amorphous In-Ga-Zn-O (In:Ga:Zn = 2:3:1), O atom (bonded to 2 In and 1 Ga; 3.62 Å from the defect) at interstitial H (charge -1; as a hydroxyl; nearest metals Zn at 2.3 Å, Zn at 2.4 Å, Ga at 2.5 Å, Ga at 2.6 Å and Zn at 2.7 Å) by r2SCAN (remark: such values missed their lab check; a learned potential made the glass; metals trap two of the electrons, and in HSE06 such forms are almost never as stable as charge +1) -> NQCC C_Q for ¹⁷O 5.42 MHz, quadrupole asymmetry parameter η 0.26
amorphous gallium-zinc oxide (1:1 Ga:Zn), O atom (bonded to 1 Ga and 2 Zn at 1.80 to 1.93 Å), pristine, quenched model 5 by LAK on r²SCAN geometries (remark: such values missed their lab check; a learned potential made the glass) -> NQCC C_Q for ¹⁷O 5.02 MHz
amorphous In-Ga-Zn-O (In:Ga:Zn = 1:4:1), O atom (bonded to 2 Ga and 2 Zn at 1.86 to 2.22 Å), pristine, quenched model 5 by LAK on r²SCAN geometries (remark: such values missed their lab check; a learned potential made the glass) -> NQCC C_Q for ¹⁷O 3.60 MHz
amorphous indium-gallium oxide (1:2 In:Ga), O atom (bonded to 3 Ga; 2.77 Å from the defect) at an O vacancy (charge 0; the missing O was bonded to 3 Ga; nearest metals Ga at 1.4 Å, Ga at 1.6 Å, Ga at 2.3 Å, In at 3.2 Å and In at 3.7 Å) by LAK on r²SCAN geometries (remark: such values missed their lab check; a learned potential made the glass; includes a lasting rearrangement of the glass) -> NQCC C_Q for ¹⁷O 5.99 MHz
amorphous gallium-zinc oxide (5:1 Ga:Zn), O atom (bonded to 3 Ga; 3.57 Å from the defect) at interstitial H (charge +1; as a hydroxyl; nearest metals Ga at 2.3 Å, Ga at 2.4 Å, Ga at 2.6 Å, Zn at 2.6 Å and Ga at 3.1 Å) by r2SCAN (remark: such values missed their lab check; a learned potential made the glass) -> NQCC C_Q for ¹⁷O 5.99 MHz, quadrupole asymmetry parameter η 0.13
amorphous In-Ga oxide (In:Ga = 1:5), O atom (bonded to 1 In and 2 Ga; 3.19 Å from the defect) at an O vacancy (charge 0; the missing O was bonded to 3 Ga; nearest metals Ga at 1.5 Å, Ga at 1.7 Å, Ga at 1.9 Å, Ga at 3.6 Å and Ga at 3.6 Å) by HSE06 on r²SCAN geometries (remark: such values missed their lab check; a learned potential made the glass) -> NQCC C_Q for ¹⁷O 5.47 MHz
amorphous indium-zinc oxide (2:1 In:Zn), O atom (bonded to 3 In; to 4 In without the defect; 2.65 Å from the defect) at an O vacancy (charge +2; the missing O was bonded to 3 In; nearest metals In at 2.0 Å, In at 2.3 Å, Zn at 3.3 Å, In at 3.3 Å and In at 3.6 Å) by r2SCAN (remark: such values missed their lab check; a learned potential made the glass; the structure isn't a minimum in HSE06; includes a lasting rearrangement of the glass) -> NQCC C_Q for ¹⁷O 4.99 MHz, quadrupole asymmetry parameter η 0.57